DFT results

With HSE06 (partly with r2SCAN force constants) + T-matrix, we obtain for erbium at the gallium position (ErGa) in gallium(III) nitride (neutral) (remark: not checked against measurements; from a small supercell, whose images affect the defect strongly) a resonance frequency for phonon scattering of 2.6 THz.